Calculated properties

Within rev-vdW-DF2+SOC, a 2D form of H2CoO2 (spins parallel) is found to have a net magnetic moment μ of 0.6 μB per atom.

Zn3MgCa3 (Imm2, No. 44) was studied in r2SCAN, where its volume equals 26 Å³ per atom.

Within HSE06, InAl2B2BiSb4 (Imm2, No. 44) (remark: doubtful: it includes the strain energy of another functional's geometry) is found to have a formation enthalpy of 0.2 eV/atom.

Within r2SCAN, Ge3Si3C2 (Pmm2, No. 25) (-3.6% uniaxial strain along [001], other dimensions held) is found to have an onset energy of strong light absorption (abs. coeff. 10/μm) of 2.330 eV, a spectral reflectance at 589 nm of 34.13 %, a real refractive index (589 nm) of 3.777, an extinction coefficient κ (λ = 589 nm) of 0.342, a real refractive index (193 nm) of 1.573 and an extinction coefficient κ (λ = 193 nm) of 3.198.

Within r2SCAN, Mg3Hg2S4Se (I-4m2, No. 119) (remark: without LO-TO splitting) is found to have a highest Γ-point phonon frequency of 371 cm-1.

TaS2 (Fmm2) was studied in HSE12, where its computed band gap equals 0.0 eV.

Within MACE-MPA-0 (machine-learned potential), Sn2BiScBa2O9 (Cmmm, No. 65) is found to have a formation enthalpy of -2.3 eV/atom.

GaAl3P4S12Se4 (P1, No. 1) (-1% biaxial strain in the (001) plane) was studied in r2SCAN, where its effective mass of electrons equals 0.78 m_e.

V2Hf3O10 (R-3m, No. 166) was studied in PBEsol, where its net magnetic moment μ equals 0.1 μB per atom.

Within PBEsol, BiTlLiK (R3m, No. 160) is found to have a theoretical density of 5.869 g/cm^3, a ⟨d_NN⟩ of 3.099 Å, an a of 4.834 Å, a length of lattice vector c of 19.27 Å and a mean Bi-site bond distance (CN = 3) of 2.796 Å.

Within rMS-RPBEl, Ni5Ir (Cmmm, No. 65) is found to have a net magnetic moment μ of 0.7 μB per atom.

Within r2SCAN, Co6Fe3Al2In (Immm) (-2.25% uniaxial strain along [100], other dimensions held) is found to have a net magnetic moment μ of 1.3 μB per atom.